Q: What does r²SCAN on r²SCAN+rVV10 geometries give for a Cl atom (bonded to Al of the surface) of reacted TiCl4 (split into Cl3Ti (on Al and O) and Cl (on Al)) on bare, unpassivated amorphous Al2O3 (areal coverage of 0.90 per square nanometer) (remark: one small patch, and a learned potential made the glass; other products may be lower)?
A: The initial-state Bader charge of Cl (no core hole) is -0.81 e, the QTAIM charge of Cl in the presence of the core hole, including the hole's charge is -0.01 e and the screening electrons gained by the adsorbate with the core hole (Bader count, which overstates charge transfer) is 0.12.

Q: What does HSE06 give for AlN (wurtzite), In content 12.5% and La content 12.5% of cation sites (zero external stress, random alloy modelled by one Al36In6La6N48 SQS, no domain walls) (remark: not checked against measurements)?
A: The piezoelectric stress coefficient e33 is 1.52 C/m², the piezoelectric stress coefficient e31 is -0.61 C/m², the piezoelectric stress coefficient e15 is -0.50 C/m² and the thin-film piezoelectric stress constant e31,f (clamped) is -1.16 C/m².

Task: estimate the ωB97M-V//r²SCAN+rVV10 result for an inhibitor layer of 1,2-ethanedithiol (bound by ethanedithiol → C2H5S2* + H*, opening a bond of the surface) on amorphous SiO2 with 4.1 OH/nm² (in-plane cell area 1.45 nm²) (remark: r2SCAN+rVV10 missed its lab check on layers' densities and losses; one patch of a glass that a learned potential made; sensitive to the site; the slab has a lower form; this layer may not form).
Answer: reaction energy per additional molecule on increasing the coverage from 0 to 0.7 nm⁻² -1.28 eV, reaction energy per additional molecule on increasing the coverage from 0.7 to 1.4 nm⁻² 0.01 eV, reaction energy per additional molecule on increasing the coverage from 1.4 to 2.1 nm⁻² -0.20 eV, reaction energy per additional molecule on increasing the coverage from 2.1 to 2.8 nm⁻² -0.21 eV, reaction energy per additional molecule on increasing the coverage from 2.8 to 3.4 nm⁻² -0.33 eV and reaction energy per additional molecule on increasing the coverage from 3.4 to 4.1 nm⁻² 0.19 eV

Task: estimate the ωB97M-V/SMD//B3LYP-D4 result for HF-mediated Ge–O bond cleavage of GeH3-OH in water (explicit solvation by 3 further H2O, 1 mol dm⁻³ etchant, by an associative mechanism) (remark: this method missed its lab check; no saddle was found, so a constrained structure stands in for it).
Answer: free energy of the third transition state (Ge-O bond breaking) with respect to the isolated reactants at 25 °C 11.4 kJ/mol

Q: What does r²SCAN+rVV10 give for wurtzite-phase ZnO ((0001) film, 0% epitaxial strain) (remark: not checked against measurements)?
A: The open-circuit LA velocity along c, v_L^D is 6.50 km s⁻¹.

Task: estimate the r2SCAN result for O_i-O_i in c-In2O3 (charge 0, C1 symmetry, atom: one of the defect's two O, with 1 O and 2 In as neighbours).
Answer: on-site IFC along the stiffest principal axis (rest of the lattice fixed) 28.0 eV/Å², second-largest eigenvalue of the single-atom Hessian (all other atoms frozen) 15.0 eV/Å² and on-site force constant along the softest direction (all other atoms fixed) 2.87 eV/Å²

Task: estimate the HSE06 result for an O atom (bonded to 4 Al at 1.86 to 2.07 Å; 2.8 Å from the defect's centre; 3.8 Å into the amorphous Al2O3 from the interface at the N face (000-1) of GaN) at interstitial H (charge -1; 5.0 Å into the amorphous Al2O3 from the interface at the N face (000-1) of GaN) in a stack of Al2O3 on (0001) GaN (remark: one small model of the interface; the glass has partly ordered).
Answer: IAO partial charge on O in the ground state -0.87 e

Q: What does HSE06+rVV10 on r²SCAN+rVV10 geometries give for one Cs atom on freestanding graphene with a single C vacancy surrounded by 3 substitutional N atoms in place of its rim atoms (remark: the same calculation in r2SCAN+rVV10 missed its lab check)?
A: The −ΔE_ads at the most stable site, relative to the free atom is 3.60 eV, the transition-state energy for penetration relative to the free atom is 8.31 eV, the energy at the global minimum site vs. adatom on the pristine sheet is -1.95 eV and the energy at the top of the pass-through path measured from the adatom state on the pristine monolayer is 9.96 eV.

Q: What does RPBE//rev-vdW-DF2 give for the dissociation of adsorbed Al(CH3)2Br into adsorbed Al(CH3)2 and Br on Mo(111)?
A: The activation barrier relative to the adsorbed reactant is 0.14 eV and the apparent activation barrier, referenced to the gas-phase reactant is -2.04 eV.

Task: estimate the HISS + transition-state theory with r²SCAN prefactors result for an O vacancy in amorphous In-Ga oxide (In:Ga = 3:1) (mean over sites) (remark: a learned potential made the glass; not checked against measurements).
Answer: log10 k_hop(100 °C) in s⁻¹, minimum-E_m vacancy jump, vacancy charge +2 5.8, log10 k_hop(250 °C) in s⁻¹, minimum-E_m vacancy jump, vacancy charge +2 7.8 and log10 k_hop(400 °C) in s⁻¹, minimum-E_m vacancy jump, vacancy charge +2 9.0

Q: What does HSE06 ΔSCF give for an O atom (bonded to 3 Hf at 2.08 to 2.15 Å; 4.7 Å into the amorphous HfO2 from the interface) in a stack of HfO2 on (110) GaAs (remark: atoms' shifts narrowly missed their lab check; one small model of the interface)?
A: The O 1s core-level shift with respect to the mean binding energy in the a-HfO2 interior is -0.04 eV.

Q: What does B2GP-PLYP-D3(BJ)//ωB97X-D3(BJ) give for the gas-phase reaction e + Ru(C2H4)(CO)2 → CO⁺ + Ru(C2H4)(CO) + 2e (remark: not checked against measurements; a ground state's spin is unsure)?
A: The thermochemical threshold at 0 K is 16.04 eV.